formula; space group; system; functional; remark; principal ⁶⁹Ga hyperfine value (smallest in size) [MHz]; principal ⁶⁹Ga hyperfine value (middle in size) [MHz]; principal ⁶⁹Ga hyperfine value (largest in size) [MHz]
beta-Ga2O3; C2/m; C on O's site next to Fe on Ga's site, charge +3, spin 2, on the Ga site with 6 O at a mean 2.00 Å and the O site with 3 Ga at a mean 1.87 Å, about Cs symmetry, nucleus: Ga with 3 O at 1.82 to 1.91 Å, 2.64 Å from the atom with the most spin, mean of 2 alike; HSE; the isotropic part lacks core polarization; 1.56; 1.68; 6.32
wurtzite AlN; -; O_N-Ga_Al, charge 0, spin 1/2, about Cs symmetry, nucleus: Ga with 3 N at 1.96 to 1.97 Å, part of the defect and with the most spin; HSE; "this charge is never the stable one; the isotropic part lacks core polarization"; 2713; 2716; 2967
α-GaN; -; Mn_Ga-As_N, charge +2, spin 1, about C3v symmetry, nucleus: Ga with 4 N at 1.91 to 2.01 Å, 2.91 Å from the atom with the most spin, mean of 3 alike; HSE; the isotropic part lacks core polarization; 27.8; 28.5; 34.9
zincblende GaAs; F-43m; W_i center, charge +3, spin 3/2, about Td symmetry, nucleus: Ga with 4 As at 2.44 to 2.47 Å, 6.23 Å from the atom with the most spin, mean of 12 alike; HSE; the isotropic part lacks core polarization; 1.30; 1.35; 1.74
3C-GaP; -; H_i-Si_Ga, charge +1, spin 1/2, about C3v symmetry, nucleus: Ga with 4 P at 2.35 to 2.36 Å, 5.68 Å from the atom with the most spin, mean of 3 alike; HSE; "this charge is never the stable one; the isotropic part lacks core polarization"; 28.6; 28.7; 35.3